Calculated properties

tetragonal zinc(II) oxide (I4/m), (110) face, 11.6 Å thick layer by HSE06 → electron affinity (EA) 3.71 eV; vs expt.: ZnO (P63mc): electron affinity = 4.35 eV (approximate)
Ga2TeS, V(S) (q = 0) center in a sheet, 32-atom host supercell by r2SCAN+D3(BJ)-ATM → electron affinity (EA) 4.57 eV
monoclinic Al6AsSb5 (C2), (100) face, 6.4 Å thick layer by PBEsol+D3 → electron affinity (EA) 4.97 eV
cubic Na2LiCoH6 (Fm-3m), (110) face, 4.9 Å thick layer by PBEsol → electron affinity (EA) 1.98 eV
cubic silver astatide (F-43m), (110) face, 7.0 Å thick layer by PBEsol → electron affinity (EA) 3.78 eV
trigonal Li2BaSrBi2 (P-3m1), (11-20) face, 9.9 Å thick layer by BEEF-vdW → electron affinity (EA) 3.00 eV
Rb4SSe (R-3m), (11-20) surface, 11.0 Å film by r2SCAN → electron affinity (EA) 1.34 eV
monoclinic BaTeSe2 (C2/c), (001) face, 14.4 Å thick layer by HSE12 → electron affinity (EA) 4.06 eV
monoclinic CsZnAs (C2/m), (010) face, 4.2 Å thick layer by LDA+U → electron affinity (EA) 3.02 eV
CsZnI3 (C2/m), (001) surface, 12.3 Å film by MS2 → electron affinity (EA) 2.13 eV
rhombohedral sodium bisulfide (R3m), (11-20) face, 15.5 Å thick layer by HSE06 → electron affinity (EA) 1.89 eV
CsAgBr2, (100)-cut slab, approximately 10 Å thick, with Li on the outermost Ag sites by r2SCAN → electron affinity (EA) 2.08 eV
Hf2TiS6, sheet by r2SCAN+D3(BJ) → electron affinity (EA) 5.48 eV
monoclinic In3Ga5Se4S4 (Pm), isolated sheet, 1L by PBEsol+D3 (remark: doubtful) → electron affinity (EA) 4.03 eV
trigonal Sn4TeS7 (P3m1), isolated sheet, 2-layer by rVV10 (remark: doubtful) → electron affinity (EA) 5.93 eV
InAl3Sb4 (R3m), (11-20) surface, 6.6 Å film by HSE06 → electron affinity (EA) 4.62 eV
InGa2AsSb2 (Imm2), (010) surface, 12.9 Å film by TASK → electron affinity (EA) 3.58 eV
Ca2ZnN2 (I4/mmm), (100) surface, 3.6 Å film by PBEsol → electron affinity (EA) 1.48 eV
tetragonal Tl4InBr5 (I4/m), (100) face, 10.3 Å thick layer by HSE12s+SOC → electron affinity (EA) 2.83 eV
rhombohedral potassium metathioborate (R-3c), (10-11) face, 10.7 Å thick layer by LDA → electron affinity (EA) 3.00 eV
NaLiZnSe2 (C2/m), (110) surface, 7.6 Å film by r2SCAN → electron affinity (EA) 2.70 eV
SnZnTe2, V(Te) (q = 0) center (next to 3 Zn) in a sheet, 36-atom host supercell by PBEsol (remark: doubtful) → electron affinity (EA) 4.51 eV
YTaN2O (Pnma), (110) surface, 9.2 Å film by HSE06 → electron affinity (EA) 3.05 eV
FeIn2S4 (I-42m), (101) surface, 4.9 Å film by r2SCAN → electron affinity (EA) 4.66 eV